{"compound": "bare Cu(111) slab", "system": "intact adsorbed HfCp2Cl2, coverage 1.14 per nm²", "method": "r²SCAN on r²SCAN+rVV10 geometries", "Φ (with adsorbate) [eV]": 3.95}
{"compound": "clean monoclinic HfO2(-111) slab", "system": "surface Hf atom (bonded to 6 O, and to Cl of the adsorbate; 1.2 Å below the adsorbate-free surface's top heavy atom; one of 5 alike) beside reacted Si2Cl6 (split into Cl4Si2 (on Hf and O) and 2 × Cl (on Hf)), coverage 0.76 per nm²", "method": "r²SCAN+rVV10", "remark": "other products may be lower", "length of the shortest hafnium–oxygen bond [Å]": 1.99, "Hf-O bond length (max) [Å]": 2.42, "Hf(surface)-Cl(adsorbate) bond distance [Å]": 3.11}
{"compound": "a single Ru adatom at an A step (with a square microfacet) of Ir(111)", "method": "RPBE", "remark": "the same calculation in r2SCAN+rVV10 missed its lab check on barriers; functionals disagree on its spin", "Ed on the upper terrace (hop mechanism) [eV]": 0.291, "diffusion barrier for hopping along the lower step edge [eV]": 1.041, "barrier for adatom descent by rolling over the step edge, from the upper-edge site [eV]": 0.547, "Ehrlich–Schwoebel barrier for hopping (step-descent saddle energy minus terrace saddle energy) [eV]": 0.015, "downhill exchange barrier at the step, from the upper edge [eV]": 0.535, "Ehrlich–Schwoebel barrier for exchange (step-descent saddle energy minus terrace saddle energy) [eV]": 0.003}
{"compound": "amorphous InGaZnO4", "system": "O atom (neighbours Ga at 1.93 Å (which has 5 O), Zn at 1.94 Å (4 O), Zn at 2.13 Å (5 O), In at 2.16 Å (6 O)), defect-free, quenched sample 6, 1 eV broadening, energy scale calibrated to ZnO's measured peak", "method": "r²SCAN with half a core hole", "remark": "such values missed their lab check; a learned potential made the glass", "O K-edge absorption threshold (taken at a cross-section of 0.25 Mb) [eV]": 532.03, "E_centroid (O K-edge XAS, 528–548 eV) [eV]": 539.15, "X-ray absorption peak energy Ep (O K edge, 1st of 4 peaks) [eV]": 534.8, "O K-edge XAS peak position (peak 2 of 4) [eV]": 536.7, "E_peak (O K-edge absorption, peak 3 of 4) [eV]": 540.7, "energy position of peak 4 of 4 in the O K-edge X-ray absorption near-edge structure [eV]": 543.7}
{"compound": "bare Mo(110) versus amorphous Si3N4 with 4.3 NH2 and 4.3 NH per nm²", "system": "initial uptake of MoO2Cl2 after the inhibitor hexafluoroacetylacetone (enol) (100 Pa; a full layer wherever it stays), precursor at 10 Pa", "method": "transition-state theory on optB88-vdW//r²SCAN+rVV10 (no better than guessing on published processes)", "remark": "r2SCAN+rVV10 missed its lab check on sticking probabilities; first steps on ideal surfaces, not a film's selectivity; one patch of a glass that a learned potential made; the slab has a lower form; this approach missed its lab check on selectivity; uptake on Mo(110) is rough; uptake on Si3N4 may be too high", "log10[uptake rate on Mo(110) / uptake rate on Si3N4] at 250 °C": -2.5, "log10[uptake rate on Mo(110) / uptake rate on Si3N4] at 400 °C": -1.8, "log10[uptake rate on Mo(110) / uptake rate on Si3N4] at 550 °C": -1.3}
{"compound": "wurtzite AlN with 4.17% B on the cation sublattice", "system": "(0001) film at -3% biaxial strain, one quasi-random Al46B2N48 cell, single domain", "method": "r2SCAN", "remark": "the same calculation in r2SCAN+rVV10 missed its lab check", "d33,eff of a clamped film along the film normal [pm/V]": 1.85}
{"compound": "gas-phase dissociation SiMe2I2⁻ → SiMeI2 + CH3⁻", "method": "ωB97M-V//ωB97X-D3(BJ)", "remark": "not checked against measurements", "ΔE of dissociation at 0 K [eV]": 4.52}
{"compound": "dissociative electron capture by gaseous WF2Cl3 to give WFCl3 + F⁻", "method": "ωB97M-V//ωB97X-D3(BJ)", "remark": "not checked against measurements", "thermochemical threshold Eth(0 K) [eV]": 1.18}
{"compound": "wurtzite AlN with Y on 16.7% of the cation sites", "system": "(0001) film at +2% biaxial strain, one quasi-random Al40Y8N48 cell, single domain", "method": "r²SCAN+rVV10", "remark": "not checked against measurements", "C11 [GPa]": 295, "C12 [GPa]": 120, "C13 [GPa]": 111, "C33 [GPa]": 258, "C44 [GPa]": 106}
{"compound": "N-incorporated SiO2 on the polar surfaces of 4H-SiC", "system": "Si atom (bonded to 4 O at 1.59 to 1.65 Å; 1.7 Å into the amorphous SiO2 from the interface at the C face (000-1) of 4H-SiC) in a stack", "method": "PBEsol ΔSCF on HSE06 geometries", "remark": "atoms' shifts narrowly missed their lab check; one small model of the interface; the frozen core made Si's shifts 12% too large in test molecules; includes this model's interface dipole", "Si 2p core-level shift with respect to the mean binding energy in the 4H-SiC interior [eV]": 2.31, "initial-state Si 2p binding-energy shift, referenced to the average in the 4H-SiC interior [eV]": 1.09, "Si 2p binding-energy shift due to final-state effects (reference: average line inside the 4H-SiC) [eV]": 1.22}
{"compound": "wurtzite Al0.75Sc0.25N with Ga on 16.7% of the cation sites", "system": "(0001) film at -2% biaxial strain, one quasi-random Al28Sc12Ga8N48 cell, single domain", "method": "r²SCAN+rVV10", "remark": "not checked against measurements", "C11 [GPa]": 347, "C12 [GPa]": 166, "C13 [GPa]": 132, "C33 [GPa]": 311, "C44 [GPa]": 87}
{"compound": "Cl/Si(100)-(2×1) (1 ML, one Cl per dimer atom)", "system": "N atom (in C8H24N4Zr; bonded to 2 C and Zr, and to Si of the surface) of reacted Zr(NMe2)4 (split into C6H18ClN3Zr (with Cl from the slab, with no bond to the surface) and C2H6N (on Si)), coverage 0.85 per nm²", "method": "r²SCAN+rVV10", "remark": "other products may be lower", "length of the shortest nitrogen–carbon bond [Å]": 1.47, "N-C bond length (max) [Å]": 1.48, "d(N–Zr) [Å]": 2.67, "N–Si bond length to the surface [Å]": 1.82, "vertical distance above the highest heavy atom of the adsorbate-free surface [Å]": -0.2}
{"compound": "AlH2(acac) adsorbed on Al-terminated RuAl(100)", "system": "acac: acetylacetonate", "method": "detailed balance with unit sticking on rev-vdW-DF2", "remark": "this method missed its lab check on binding energies", "log10 k_des (s⁻¹) at 200 °C": -10.4, "log10 k_des (s⁻¹) at 300 °C": -5.0, "log10 k_des (s⁻¹) at 400 °C": -1.2}
{"compound": "hydroxylated α-Al2O3(0001) slab bearing 15.3 bridging OH per square nanometer of surface", "system": "band of the symmetric C-H stretch of CH3 bonded to N (2 modes per cell) at the reacting site after the step O-H* + SiMe2(NMe2)2 → O-SiMe2(NMe2)* + HNMe2, 1.4 nm² cell", "method": "rev-vdW-DF2", "remark": "the product may have lower forms", "average bond length for the stretching mode [Å]": 1.110}
{"compound": "W(110) (clean surface)", "system": "reaction HfCl4 → HfCl3* + Cl* at a full inhibitor layer of HCOOH (bound by HCOOH → CHO2* + ½ H2; 7.4 per nm²), less one molecule per cell,, 1.48 nm² cell, gas at 10 Pa", "method": "transition-state theory on optB88-vdW//r²SCAN+rVV10", "remark": "not checked against measurements; the product can fall back, so it assumes a further step that takes 1 s; with estimated vibrations", "log10 of the net rate per site in s⁻¹ at 150 °C, for this reaction in the absence of competing ones": -11.6, "log10 of the net rate per site in s⁻¹ at 250 °C, for this reaction in the absence of competing ones": -9.3, "log10 of the net rate per site in s⁻¹ at 350 °C, for this reaction in the absence of competing ones": -8.4}
{"compound": "GaN (gallium mononitride)", "system": "iron atom occupying a gallium lattice site, neutral, 5 unpaired electrons, 1e20 defects/cm³", "method": "PBEsol (partly with r²SCAN force constants) + T-matrix and Boltzmann transport", "remark": "the same calculation in r2SCAN missed its lab check; leaves out scattering by the defect's spin or reorientation", "average phonon-defect scattering rate at 1 THz due to force-constant changes only [ns⁻¹]": 0.016, "average phonon-defect scattering rate at 1.5 THz due to force-constant changes only [ns⁻¹]": 0.078, "average phonon-defect scattering rate at 2 THz due to force-constant changes only [ns⁻¹]": 0.24, "average phonon-defect scattering rate at 3 THz due to force-constant changes only [ns⁻¹]": 1.1, "average phonon-defect scattering rate at 4 THz due to force-constant changes only [ns⁻¹]": 5.0, "average phonon-defect scattering rate at 6 THz due to force-constant changes only [ns⁻¹]": 10}
{"compound": "the transition state of the gas-phase addition MoO2Cl2 + HCHO → Mo(HCOO)(OH)Cl2", "system": "triplet path, step 2 of 2", "method": "ωB97X-D3(BJ)", "scissile H–C bond distance [Å]": 1.33, "H–C Mayer BO (bond cleaved in the reaction)": 0.53, "separation of the hydrogen and oxygen atoms between which the reaction forms a bond [Å]": 1.38, "Mayer bond index of the H-O bond that the reaction creates": 0.30, "separation of the carbon and oxygen atoms between which the reaction forms a bond [Å]": 1.42, "Mayer bond index of the C-O bond that the reaction creates": 0.83}
{"compound": "δ-AuSn", "space_group": "P63/mmc", "system": "r2SCAN structure", "method": "LAK", "⟨vF⟩ [×10⁵ m/s]": 12.6}
{"compound": "gaseous Si(OSiH3)3(CH2CH3)", "method": "ωB97X-D3(BJ)", "dipole moment μ [D]": 0.24}
{"compound": "amorphous In-Ga-Zn oxide (In:Ga:Zn = 1:2:1)", "system": "O atom (bonded to 2 In and 1 Ga; 3.06 Å from the defect) at an O vacancy holding one H (charge -1; as H on metal; the missing O was bonded to 1 In and 2 Ga; nearest metals In at 1.6 Å, Ga at 1.7 Å, Ga at 2.0 Å, Zn at 3.4 Å and In at 3.8 Å)", "method": "r2SCAN", "remark": "such values missed their lab check; a learned potential made the glass; metals trap two of the electrons, and in HSE06 such forms are almost never as stable as charge +1", "¹⁷O quadrupole coupling C_Q (eQV_zz/h) [MHz]": 3.77, "ηQ": 0.18}
{"compound": "amorphous In-Ga-Zn oxide (In:Ga:Zn = 5:1:6)", "system": "O atom (bonded to 2 In and 1 Zn; to 2 In and 2 Zn without the defect; 2.74 Å from the defect) at an O vacancy (charge +2; the missing O was bonded to 2 In and 1 Zn; nearest metals Zn at 2.1 Å, In at 2.4 Å, In at 2.4 Å, Zn at 3.0 Å and In at 3.3 Å)", "method": "HSE06 on r²SCAN geometries", "remark": "such values missed their lab check; a learned potential made the glass; includes a lasting rearrangement of the glass", "¹⁷O quadrupole coupling C_Q (eQV_zz/h) [MHz]": 5.01}
{"compound": "amorphous Ta50Si20N30", "system": "without spin, neighbours within 0.45 Å of the summed covalent radii", "method": "r2SCAN", "remark": "a learned potential made the glass", "mean number of Si neighbours of N": 0.08, "mean number of Ta neighbours of N": 4.90, "mean number of N neighbours of Si": 0.12, "N_Si-Si (mean coordination number)": 1.15, "mean number of Ta neighbours of Si": 6.89, "mean number of N neighbours of Ta": 2.94}
{"compound": "reconstructed bare β-Si3N4(0001) after substitution of Cl for N (1.3 N sites per nm², 3 Cl per site)", "system": "reaction N(surface) + 3 HCl(g) → 3 Cl(surface) + NH3(g), 1.50 nm² cell", "method": "RPA@PBEsol//r²SCAN+rVV10", "remark": "not checked against measurements; a rebuilt layer, which a real surface needn't reach; its edge-sharing tetrahedra may be unusually reactive", "ΔEr averaged over coverage from 0 to this value [eV]": -7.07}
{"compound": "isolated neutral Al–Ta atom pair", "system": "lowest electronic state found, relative to the separate atoms", "method": "scalar-relativistic MP2", "remark": "not checked against measurements", "interatomic potential at 0.8 Å [eV]": 270.0}
{"compound": "HfZrO4 (hafnium zirconate)", "space_group": "Pc, #7", "system": "antimony atom occupying a hafnium lattice site, polar orthorhombic phase, Hf and Zr in alternate (001) planes, charge -2, spin 1/2, about C1 symmetry, nucleus: O with 2 Zr at 2.04 to 2.18 Å and 1 Sb at 2.09 Å, 4.76 Å from the atom with the most spin", "method": "HSE06", "remark": "this charge is never the stable one; a lower, rearranged state exists", "oxygen-17 hyperfine interaction tensor eigenvalue closest to zero [MHz]": -13.0, "intermediate-magnitude principal value of the ¹⁷O hyperfine tensor [MHz]": -13.2, "largest-magnitude principal value of the ¹⁷O hyperfine tensor [MHz]": -17.5, "core spin-polarisation contribution to A_iso(¹⁷O) [MHz]": 0.89}
{"compound": "interstitial H near the Al2O3/Al0.25Ga0.75N(0001) interface", "system": "5.0 Å into the amorphous Al2O3 from interface 1, the Ga face, (0001), of Al0.25Ga0.75N against Al2O3, bonded to 1 O at charge +1, bonded to 2 Al at charge -1", "method": "HSE06", "remark": "one site in one model; its depth differs with its charge; this method missed its lab check", "(+1/-1) charge transition level above the VBM of Al0.25Ga0.75N [eV]": 3.14, "trap level (+1/-1) below EC of Al0.25Ga0.75N [eV]": 0.57, "+1/-1 trap level above the valence band edge of amorphous Al2O3 [eV]": 3.76, "(+1/-1) charge transition level below the CBM of amorphous Al2O3 [eV]": 1.67}
{"compound": "CH2CHCH2(a) → CH2CHCH(a) + H(a) on the Si-terminated (111) face of CoSi2", "method": "harmonic transition-state theory on optB88-vdW//rev-vdW-DF2", "remark": "the same calculation in rev-vdW-DF2 missed its lab check on barriers; the barrier may be too low, as DFT didn't follow the whole path", "log10 k_fwd (s⁻¹) at 200 °C": 6.3, "log10 k_fwd (s⁻¹) at 300 °C": 7.7, "log10 k_fwd (s⁻¹) at 400 °C": 8.6, "log10(k_rev/s⁻¹) at 300 °C, per site at unit coverages": 6.6}
{"compound": "the reaction CO* → C* + O* on Ru(10-11)", "method": "rev-vdW-DF2", "remark": "this method missed its lab check", "barrier height from the adsorbed reactant to the transition state [eV]": 1.51, "transition-state energy relative to the gas-phase reactant [eV]": -0.68}
{"compound": "gas-phase DI channel e⁻ + TiF2Cl → 2e⁻ + TiFCl⁺ + F", "method": "CCSD(T)//ωB97X-D3(BJ)", "remark": "not checked against measurements", "thermochemical threshold Eth(0 K) [eV]": 14.36}
{"compound": "Cu at the Σ5 (310)[001] symmetric tilt grain boundary in fcc Rh", "system": "1.09 solute atoms per nm²", "method": "r2SCAN", "remark": "this method missed its lab check", "segregation energy at the most favorable segregation site, referenced to the lowest-energy bulk Rh site (negative means segregation is favorable) [eV]": -0.17}
{"compound": "LiNbO3-type lithium metatantalate", "system": "chlorine atom occupying an oxygen lattice site", "method": "DD-RSH-CAM", "remark": "this method missed its lab check", "(0/+1) charge transition level above the VBM [eV]": 5.87, "donor ionization energy (0/+1) [eV]": 0.75}
{"compound": "interstitial oxygen in amorphous indium gallium zinc oxide (In:Ga:Zn = 1:4:1)", "system": "at a site where it rests at charge 0 as a peroxide ion, with O bonded to Ga at 1.92 Å, Ga at 1.95 Å, and O bonded to Zn at 2.07 Å, In at 2.25 Å", "method": "r2SCAN", "remark": "a learned potential made the glass; not checked against measurements, and a related check on crystals missed; a single hole may be bound too weakly; one site in one model", "(-1/0) charge transition level below the CBM [eV]": 1.17, "(-2/-1) charge transition level below the CBM [eV]": 1.20, "acceptor ionization energy (-1/0) [eV]": 0.91, "(-2/-1) charge transition level above the VBM [eV]": 0.88}